Computed values

1. aqueous Si(GeH3)(OH)2-GeH3 + OH⁻ reaction (Si–Ge cleavage, SiGe cluster model), microsolvated by 6 extra waters, 1 mol/L etchant, associative route: PBE0-D3(BJ)/SMD//B3LYP-D4 (remark: this method missed its lab check; the change with temperature is unreliable; ωB97M-V's barriers for Ge and SiGe are far above those from measured etch rates) log10 of the Eyring rate per bond in s⁻¹ (80 °C, 1 mol/L of etchant) 3.5
2. (32-51) twin grain boundary in hcp zirconium: r2SCAN + Landauer transport (remark: this method missed its lab check) specific resistance 2.14 fΩ m², mean electron reflection probability 51.1 %, Landauer conductance per area 0.2387 ×10¹⁵ S/m²